DFT results

| Formula | Symmetry | Case | Theory | Volume [Å³ per atom] |
|---|---|---|---|---|
| InCuFe2S4 | #121 | +0.75% biaxial strain in the (001) plane | GGA-PBEsol | 18.8 |